Sc3Zr3TaN8 (P2/m, monoclinic) / r2SCAN, from the optical spectrum / conduction-electron plasma energy 4.28 eV
Ga8ON7 (P3m1) / r2SCAN, from the optical spectrum / conduction-electron plasma energy 2.56 eV